Computed values

r2SCAN ΔSCF on r2SCAN+rVV10 geometries run on α-cristobalite SiO₂(101) with 4.9 Q³ silanols/nm², C atom (in a molecule with no bond to the surface; bonded to H and 2 C; one of 5 alike) of intact adsorbed aniline, adsorption density 0.61 nm⁻² (remark: its lab check passed, but had no case like this) finished: C 1s binding energy (referenced to the vacuum level of the adsorbate-free surface, calibrated to one measured line) = 290.22 eV
RPBE ΔSCF on r2SCAN+rVV10 geometries run on (110) surface of molybdenum with a 2×1 superstructure of oxygen in threefold hollows at half-monolayer coverage, C atom (in CH3O; bonded to 3 H and O) of reacted SiMe3(OMe) (split into C3H9Si (on O) and CH3O (on Mo)), adsorption density 0.89 nm⁻² (remark: its lab check passed, but had no case like this; other products may be lower) finished: C 1s core-level binding energy relative to EF (calibrated against one experimental peak) = 286.14 eV
HSE06 ΔSCF on r2SCAN+rVV10 geometries run on hydroxylated monoclinic HfO₂(1̄11) surface (2.3 terminal OH/nm², 2.3 bridging OH/nm²), C atom (bonded to 3 H and C; one of 4 alike) of intact adsorbed SiH3(NiPr2), adsorption density 0.76 nm⁻² (remark: its lab check passed, but had no case like this) finished: C 1s binding energy (referenced to the vacuum level of the adsorbate-free surface, calibrated to one measured line) = 289.56 eV
HSE06 ΔSCF on r2SCAN+rVV10 geometries run on amorphous Al2O3 with 7.2 OH per nm², C atom (in a molecule with no bond to the surface; bonded to H, N and C; one of 2 alike) of intact adsorbed pyrrole, coverage 0.90 per nm² (remark: one small patch, and a learned potential made the glass; the surface is metastable, as it has a lower form; a bond of the surface opens) finished: C 1s binding energy (referenced to the vacuum level of the adsorbate-free surface, calibrated to one measured line) = 289.79 eV
r2SCAN ΔSCF on r2SCAN+rVV10 geometries run on (2×2)-O/Ru(0001) (0.25 ML, hcp hollow), C atom (in CH3Ga; bonded to 3 H and Ga) of reacted GaMe3 (split into CH3Ga (on Ru) and 2 × CH3 (on Ru)), adsorption density 0.99 nm⁻² (remark: its lab check passed, but had no case like this; other products may be lower) finished: C 1s core-level binding energy relative to EF (calibrated against one experimental peak) = 283.66 eV
r2SCAN ΔSCF on r2SCAN+rVV10 geometries run on clean Rh(111) surface, C atom (in CH3; bonded to 3 H, and to 2 Rh of the surface) of reacted GaMe3 (split into CH3Ga (on Rh) and 2 × CH3 (on Rh)), adsorption density 1.01 nm⁻² (remark: its lab check passed, but had no case like this; other products may be lower) finished: C 1s core-level binding energy relative to EF (calibrated against one experimental peak) = 283.79 eV
r2SCAN ΔSCF on r2SCAN+rVV10 geometries run on OH-terminated amorphous InGaZnO₄ (6.9 OH nm⁻²), C atom (in C11H24N3Zr; bonded to 3 H and N; one of 6 alike) of reacted ZrCp(NMe2)3 (turned into C11H24N3Zr (with H from the slab, on Ga and O)), adsorption density 0.86 nm⁻² (remark: its lab check passed, but had no case like this; one small patch, and a learned potential made the glass; the surface is metastable, as it has a lower form; other products may be lower) finished: C 1s binding energy (referenced to the vacuum level of the adsorbate-free surface, calibrated to one measured line) = 291.15 eV
PBEsol ΔSCF on r2SCAN+rVV10 geometries run on bare RuAl (110) substrate, C atom (in C8H12Pt; bonded to H, 2 C and Pt) of reacted Pt(MeCp)Me3 (split into C8H12Pt (on Al and Ru), CH3 (on Al and Ru) and H (on Ru)), adsorption density 1.00 nm⁻² (remark: its lab check passed, but had no case like this; other products may be lower) finished: C 1s core-level binding energy relative to EF (calibrated against one experimental peak) = 284.10 eV
r2SCAN ΔSCF on r2SCAN+rVV10 geometries run on clean W(110) surface, C atom (bonded to 3 H and C, and to W of the surface; one of 2 alike) of intact adsorbed acetylacetone (enol), adsorption density 0.88 nm⁻² (remark: its lab check passed, but had no case like this) finished: C 1s core-level binding energy relative to EF (calibrated against one experimental peak) = 284.97 eV
r2SCAN ΔSCF on r2SCAN+rVV10 geometries run on NH₂/H-terminated Si(100)-(2×1) (one of each per dimer, all NH₂ on the same side of the dimer row), C atom (in C9H24HfN3; bonded to 2 H, N and C; one of 3 alike) of the adsorbed product of the step N-H* + Hf(NEtMe)4 → N-Hf(NEtMe)3* + HNEtMe, adsorption density 0.85 nm⁻² (remark: its lab check passed, but had no case like this; the product may have lower forms) finished: C 1s binding energy (referenced to the vacuum level of the adsorbate-free surface, calibrated to one measured line) = 289.51 eV